At the HSE06-D3(BJ)//r2SCAN+rVV10 level, the reaction O-H* + WF6 → O-WF5* + HF at a full inhibitor layer of acetic acid (bound by AcOH + OH* → C2H3O2* + H2O; 5.4 per nm²), less one molecule per cell, on a-Al2O3 slab with 7.2 surface OH per nm² (1.11 nm² cell) (remark: not checked against measurements; one patch of a glass that a learned potential made; the reference layer relaxed to a lower form; the slab has a lower form) shows an ETS relative to the separated reactants of 1.28 eV, an activation barrier relative to the adsorbed state of 1.86 eV, a transition-state destabilization by the inhibitor (positive if raised), inhibited minus uninhibited surface at their respective best sites of 1.98 eV, a reaction energy before product desorption, relative to the separated reactants of 0.69 eV and a reaction energy from the separated reactants to the separated products of 0.21 eV.